DFT results

When a Ga-for-Cu substitution (Ga_Cu) in theta-CuAl₂ is calculated with r2SCAN (remark: not checked against measurements), the relaxation volume is 6.8 Å³, the slope of the formation energy with tensile biaxial strain in the (001) plane is -42 meV/% and the slope of the formation energy with tensile strain under uniaxial stress along [100] is -13 meV/%. When gaseous Ni(OMe)2 (name: dimethoxonickel) is calculated with PBE0-D3(BJ)//ωB97X-D3(BJ) (remark: the singlet is spin-contaminated, so the true gap is probably about twice this), the electronic energy of the singlet relative to the triplet is 0.48 eV.